Calculated properties

SiH2(NEt2)2 adsorbed on bare Cu2O(111) (coverage 0.81 × 10¹⁴ cm⁻², molecular state) was studied in ωB97M-V//r²SCAN+rVV10 (remark: not checked against measurements; at best metastable, as a reacted form is lower in r2SCAN+rVV10), where its adsorption energy, defined as E(adsorbate/surface) − E(surface) − E(free adsorbate) equals -2.33 eV.
Within rev-vdW-DF2, CH3CH2I(ads) on Cl-precovered Ir(111) with an Cl areal density of 7.8 × 10^14 cm⁻² (A = 1.03 nm²) (remark: this method missed its lab check on clean surfaces; the search may have missed a lower arrangement of the layer) is found to have an energy of adsorption (negative = exothermic) of -0.46 eV and a ΔE_ads relative to the clean surface (positive = weaker adsorption) of 0.71 eV.
Within optB88-vdW//rev-vdW-DF2, Co(iPr-amd)2 adsorbed on Si-terminated CoSi2(111) precovered with 0.7 iPr-amd per nm² (1.49 nm² cell, iPr-amd: N,N'-diisopropylacetamidinate) (remark: the same calculation in rev-vdW-DF2 missed its lab check on clean surfaces) is found to have an energy of adsorption (negative = exothermic) of -1.95 eV.
atomic I adsorbed on Si-terminated NbSi2(10-12) precovered with 13.7 Si per nm² (1.53 nm² cell) was studied in RPBE//rev-vdW-DF2 (remark: the same calculation in rev-vdW-DF2 missed its lab check on clean surfaces; the surface itself rearranges; the layer has a lower arrangement that the search missed), where its energy of adsorption (negative = exothermic) equals -2.24 eV and its ΔE_ads relative to the clean surface (positive = weaker adsorption) equals 0.01 eV.
Within optB88-vdW//rev-vdW-DF2, adsorbed SiH3CH3 on Si-terminated TaSi2(10-12) carrying 9.2 pre-adsorbed Cl per nm² (A = 1.53 nm²) (remark: the same calculation in rev-vdW-DF2 missed its lab check on clean surfaces; the surface itself rearranges; the layer has a lower arrangement that the search missed; may include a further rebuilding of the surface; the layer is metastable) is found to have an energy of adsorption (negative = exothermic) of -0.36 eV.
EtOH adsorbed on fluorinated α-Al2O3(1-102), with 8.2 terminal F and 8.2 bridging F per nm² (coverage 0.82 × 10¹⁴ cm⁻², molecular state) was studied in rev-vdW-DF2//r²SCAN+rVV10 (remark: not checked against measurements; the surface is metastable, as it has a lower form; a bond of the surface opens), where its adsorption energy, defined as E(adsorbate/surface) − E(surface) − E(free adsorbate) equals -2.11 eV.
Within RPBE-D3//r²SCAN+rVV10, MgCp2 adsorbed on amorphous SiO2 with 4.1 OH per nm² (coverage 0.69 × 10¹⁴ cm⁻², molecular state) (remark: the same calculation in r2SCAN+rVV10 missed its lab check; partly dissociated, with a bond stretched by over 18%; one small patch, and a learned potential made the glass; the surface is metastable, as it has a lower form) is found to have an adsorption energy, defined as E(adsorbate/surface) − E(surface) − E(free adsorbate) of -1.13 eV.
Within rev-vdW-DF2//r²SCAN+rVV10, AsH3 adsorbed on the hydroxylated (-111) surface of monoclinic HfO2 carrying 2.3 terminal OH, 2.3 bridging OH and 2.3 H2O per nm² (coverage 0.76 × 10¹⁴ cm⁻², molecular state) (remark: not checked against measurements) is found to have an adsorption energy, defined as E(adsorbate/surface) − E(surface) − E(free adsorbate) of -0.43 eV.
AlCl3 on the Al/Ni-terminated (110) surface of NiAl at an initial PF3 coverage of 3.2 nm⁻² (A = 0.94 nm²) was studied in RPBE//rev-vdW-DF2 (remark: the same calculation in rev-vdW-DF2 missed its lab check on clean surfaces), where its energy of adsorption (negative = exothermic) equals 0.36 eV and its ΔE_ads relative to the clean surface (positive = weaker adsorption) equals 1.14 eV.
Within vdW-DF2, DMATMS on bare TiC(100) (coverage 0.82 × 10¹⁴ cm⁻², molecular state) (remark: the same calculation in r2SCAN+rVV10 missed its lab check) is found to have an adsorption energy, defined as E(adsorbate/surface) − E(surface) − E(free adsorbate) of -0.72 eV.
Within RPBE//rev-vdW-DF2, O2 adsorbed on Al/Ru-terminated RuAl(110) (remark: the same calculation in rev-vdW-DF2 missed its lab check; some starts fell apart, so it may be short-lived) is found to have an energy of adsorption (negative = exothermic) of -1.57 eV and a formation energy relative to H2O(g) and H2(g) of 3.15 eV.
Within r²SCAN+rVV10//rev-vdW-DF2, SiI3OCH(CH2N(CH3)2)(CH3) adsorbed on Ni/Si-terminated NiSi(111) precovered with 10.4 O per nm² (1.54 nm² cell) (remark: the same calculation in rev-vdW-DF2 missed its lab check on clean surfaces; the surface itself rearranges; the layer rearranges into a lower form than its reference; an adsorbed state may be short-lived; the layer has a lower arrangement that the search missed; may include a further rebuilding of the surface) is found to have an energy of adsorption (negative = exothermic) of -2.48 eV.
Within r²SCAN+rVV10//rev-vdW-DF2, Rh(CH2CHCH2)3 on CH2CHCH2-precovered Rh(211) (2.2 CH2CHCH2/nm²) (A = 1.78 nm²) (remark: the same calculation in rev-vdW-DF2 missed its lab check on clean surfaces; the slab's lower magnetic state isn't used) is found to have an energy of adsorption (negative = exothermic) of -2.78 eV.
Within r²SCAN+rVV10//rev-vdW-DF2, Zn(C2H5)F adsorbed on Pt(111) (remark: the same calculation in rev-vdW-DF2 missed its lab check) is found to have an energy of adsorption (negative = exothermic) of -1.59 eV and a ΔEf [Zn(s), CH4(g), HF(g), H2(g) reference] of 0.51 eV.
H2/GaN(0001) with NH2 and NH3 on the top-layer Ga atoms in a 3:1 ratio (coverage 0.95 × 10¹⁴ cm⁻², molecular state) was studied in HSE06-D3//r²SCAN+rVV10 (remark: not checked against measurements; the slab has an unscreened polarization field), where its adsorption energy, defined as E(adsorbate/surface) − E(surface) − E(free adsorbate) equals -0.07 eV.
Si2Cl6 adsorbed on a free monolayer of WS2 (coverage 0.72 per nm², intact) was studied in HSE06-D3//r²SCAN+rVV10 (remark: not checked against measurements), where its adsorption energy, defined as E(adsorbate/surface) − E(surface) − E(free adsorbate) equals -0.86 eV.